Calculated properties

Compound  System  Method  Isotropic hyperfine parameter A<sub>iso</sub> of ¹⁴N [MHz]  Dipolar hyperfine coupling T of ¹⁴N (A∥ = A<sub>iso</sub> + 2T) [MHz]  ¹⁴N nuclear quadrupole coupling constant [MHz]  net spin within the atom's Voronoi cell [electrons]
β-Si<sub>3</sub>N<sub>4</sub>  Vac<sub>Si</sub>-Ge<sub>Si</sub> complex, charge -1, spin 1/2, about C1 symmetry, nucleus: N with 2 Si at 1.69 Å, with the most spin  PBEsol on HSE06 geometries  20.4  27.6  3.85  0.601